Calculated properties

crystal & space group & method & shear modulus [GPa] & Young's modulus [GPa] \\
\hline
SrSn₅As₄ & P2/m & DFT-r2SCAN & 31 & 76 \\